{"compound": "ordered Mg₀.₇₅Zn₀.₂₅O", "space_group": "#12", "system": "neutral Va_Mg (site 3 of 3), relative to the pure elements, supercell of 32 atoms", "method": "r2SCAN meta-GGA", "energy of formation [eV]": 8.61}
{"compound": "CoRh₃Ru₃", "space_group": "#160", "system": "(112̄0) slab, 6.6 Å thick film", "method": "SOGGA", "average DOS within approximately ±0.2 eV of the Fermi level [states/eV per atom]": 1.395, "spin polarization ratio near the Fermi energy [%]": -5.87, "maximum local spin moment [μB]": 1.949}
{"compound": "Co₂BaSi₂", "space_group": "#139", "system": "(101) slab, 11.1 Å thick film", "method": "HSE06 hybrid DFT", "average DOS within approximately ±0.2 eV of the Fermi level [states/eV per atom]": 0.238}
{"compound": "Pt₄Sr₃Ge₂", "space_group": "#12", "system": "(001) slab, 8.5 Å thick film", "method": "HSEsol", "average DOS within approximately ±0.2 eV of the Fermi level [states/eV per atom]": 0.396}
{"compound": "ZrGeSSe3", "space_group": "Cmc21", "system": "Y substituting for Zr, 1 in 6", "method": "HSE06+D3(BJ)", "calculated maximum gap around the Fermi energy [eV]": 1.060, "calculated electronic gap between occupied and empty levels [eV]": 0.000}
{"compound": "InNiRbCl₆", "space_group": "#149", "system": "(112̄0) slab, 12.7 Å thick film", "method": "HSE06 hybrid DFT", "ionization potential (IP) [eV]": 7.87}
{"compound": "ordered Ta₀.₅Nb₀.₅WS₄", "space_group": "#187", "method": "PBEsol+DMFT", "maximum dynamically screened moment of a d shell in the paramagnetic state [μB]": 0.216, "largest unscreened (instantaneous) d-shell local moment [μB]": 1.690}
{"compound": "Bi₂SrO₆", "space_group": "#193", "system": "neutral Va_Bi, relative to the pure elements, supercell of 36 atoms", "method": "r2SCAN meta-GGA", "energy of formation [eV]": 10.64}
{"compound": "Al₃PAsSb", "space_group": "#20", "method": "MACE-MPA-0 (machine-learned potential)", "elastic Debye temperature θD [K]": 366.3}
{"compound": "MgZr3Pt2PdAl2", "space_group": "Amm2", "method": "DFT (PBEsol)", "average DOS within approximately ±0.2 eV of the Fermi level [states/eV per atom]": 0.554}
{"compound": "Ni₃PdGeSi₃", "space_group": "#146", "system": "Li_Pd, 1 out of 4", "method": "DFT (PBEsol)", "average DOS within approximately ±0.4 eV of the Fermi level [states/eV per atom]": 0.408}
{"compound": "AlLa₂Si₂", "space_group": "#127", "system": "neutral Va_Al, relative to the pure elements, supercell of 30 atoms", "method": "DFT (PBEsol)", "energy of formation [eV]": 1.68}
{"compound": "NbK₃Se₂Te₂", "space_group": "#42", "system": "(110) slab, 16.2 Å thick film", "method": "HISS", "ionization potential (IP) [eV]": 5.83}
{"compound": "ZnAgAu₂", "space_group": "#166", "method": "SG4", "average DOS within approximately ±0.2 eV of the Fermi level [states/eV per atom]": 0.259, "mean carrier speed at the Fermi energy [10⁵ m/s]": 11.52}
{"compound": "Si", "space_group": "P2221", "system": "B substituting for Si (site 7 of 7), 1 in 36", "method": "PET-MAD-S 1.6 (machine-learned potential)", "ΔE_sub [eV]": 0.64}
{"compound": "ordered Hf₀.₅Ti₀.₅S₂", "space_group": "#12", "system": "nanosheet, 1-layer slab", "method": "r2SCAN+rVV10", "cleaving energy [J/m2]": 0.31}